Calculated properties

Task: estimate the DFT-PBEsol result for Ca2VO4 (I4/mmm) (on the lattice of Sr2VO4).
Answer: density of states within about 0.2 eV of the Fermi energy 0.320 states/eV per atom, spin polarization ratio near the Fermi energy 85.06 % and largest local magnetic moment (spin contribution) 0.661 μ_B

Task: estimate the DFT-HSE06 result for NbRhCo4 (F-43m).
Answer: density of states within about 0.2 eV of the Fermi energy 0.478 states/eV per atom, spin polarization ratio near the Fermi energy -47.38 % and largest local magnetic moment (spin contribution) 2.104 μ_B

Task: estimate the DFT (LDA) result for WNi3Mg2 (P4/mmm).
Answer: density of states within about 0.2 eV of the Fermi energy 0.549 states/eV per atom, G_VRH 74.80 GPa, VRH Young's modulus 192.1 GPa, elastic stiffness constant C11 278.4 GPa, elastic stiffness constant C12 70.15 GPa and elastic stiffness constant C13 115.1 GPa

Task: estimate the WC result for TiRu2RhAl2 (Cmmm).
Answer: density of states within about 0.2 eV of the Fermi energy 0.415 states/eV per atom